We ran r²SCAN on Ca2CuFeO3Se (space group No. 129) and found that its modulus of rigidity (G) is 51.3 GPa, its Young modulus is 132 GPa, its Poisson's ratio (μ) is 0.29, its volumetric mass density is 4.81 g/cc, its bulk modulus of elasticity is 102 GPa and its universal anisotropy index A^U is 0.15.

We ran r²SCAN on CaYAu2 (space group P4/mmm) and found that its abs. cross section per particle volume (small sphere in water, 400–700 nm) is 34 μm²/μm³ and its abs. cross section per particle volume (small sphere in water, 700–1350 nm) is 5.5 μm²/μm³.

When Pm5Co2O12 (space group No. 12) is calculated with r2SCAN+U, the enthalpy of formation is -2.8 eV atom⁻¹.

When Y5Cu2Ag (space group No. 140) is calculated with r²SCAN, the computed band-gap energy is 0.0 eV.

We ran r²SCAN on PbYCuS3 (space group No. 62) and found that its zz component of the Pb electric-field-gradient tensor in its principal axis system is -5.27 ×10²¹ V/m², its EFG asymmetry parameter η at the Pb site is 0.49, its zz component of the Y electric-field-gradient tensor in its principal axis system is -1.19 ×10²¹ V/m², its EFG asymmetry parameter η at the Y site is 0.46, its zz component of the Cu electric-field-gradient tensor in its principal axis system is -1.52 ×10²¹ V/m² and its EFG asymmetry parameter η at the Cu site is 0.27.

When CaEu2ReO6 (space group No. 14) is calculated with r²SCAN, the number of 2p electrons per oxygen atom in filled states is 4.9 and the barycentre of the filled part of the O 2p band referenced to the Fermi energy is -4.55 eV.

We ran r²SCAN on Sn-119 Moessbauer spectrometry of Ti10AuSn6 (space group No. 162) and found that its Sn isomer shift relative to CaSnO3 or SnO2 is 1.69 mm/s, its Mössbauer quadrupole splitting of tin is -0.85 mm/s, its zz component of the Sn electric-field-gradient tensor in its principal axis system is 9.74 ×10²¹ V/m² and its EFG asymmetry parameter η at the Sn site is 0.55.

We ran r²SCAN on copper silver selenide (space group No. 63) and found that its Cu–Se nearest-neighbor distance is 2.38 angstrom and its Ag–Se nearest-neighbor distance is 2.56 angstrom.

We ran r2SCAN+rVV10 on C14H13N3O8 (space group No. 2) and found that its number of 2p electrons per nitrogen atom in filled states is 2.8 and its occupied N 2p band center relative to the valence band maximum is -6.63 eV.

When C10H10N4PtS4 (space group No. 2) is calculated with r2SCAN+rVV10, the electron density-of-states effective mass is 7.2 m_0, the N_c at 300 K is 4.9e+20 cm^-3, the energy separation to the next conduction band is 0.34 eV, the effective mass of holes is 30 m_0, the hole density-of-states effective mass is 13 m_0 and the effective density of states at the valence band edge at 300 K is 1.1e+21 cm^-3.

We ran r²SCAN on La2MnPt4Sb3 (space group P-4m2) and found that its ħω_p is 2.30 eV, its Fermi-surface rms average of v_F is 3.19 ×10⁵ m/s, its electrical resistivity times electron MFP is 34.3 ×10⁻¹⁶ Ω m², its lowest plasma frequency ω_p is 2.21 eV, its largest intraband plasma frequency is 2.34 eV and its best-axis ρλ is 32.9 ×10⁻¹⁶ Ω m².

When BaAg2HfF8 (space group No. 10) is calculated with r²SCAN, the elastic tensor component C11 is 55.4 GPa, the elastic tensor component C12 is 34.9 GPa, the elastic tensor component C13 is 28.1 GPa, the elastic tensor component C22 is 115 GPa, the elastic tensor component C23 is 35.7 GPa and the elastic tensor component C33 is 62.7 GPa.